When W₂Mo₂GeSi₇ (space group P4mm) is calculated with PBE, the computed band gap is 0.0 eV.
When Sn₃GeO₈ (space group Pmmm) is calculated with HSE06@PBE, the computed band gap is 2.5 eV.
We ran r2SCAN on Hf₃NbC₄ (space group Pm-3m) (under an applied pressure of 16 GPa) and found that its computed band gap is 0.0 eV.
When Ga₂AlAs₃ (space group P3m1) (under biaxial strain of -1.2% in the (0001) plane) is calculated with HSE06@PBE, the computed band gap is 1.6 eV.
When BaSrHf₂O₆ (space group P4/mmm) (under biaxial strain of +3% in the (001) plane) is calculated with LDA, the computed band gap is 3.3 eV.
We ran PBE on Sc₄GaB₂N₇ (space group Cm) (keeping the Sc₄InB₂N₇ lattice) and found that its computed band gap is 1.3 eV.
When SrNbNi₂Ga₂ (space group Imm2) (under an applied pressure of 0.5 GPa) is calculated with optB88-vdW, the computed band gap is 0.0 eV.
When Be₂YNbSi₂ (space group P-3m1) (under biaxial strain of -1% in the (0001) plane) is calculated with PBE, the computed band gap is 0.0 eV.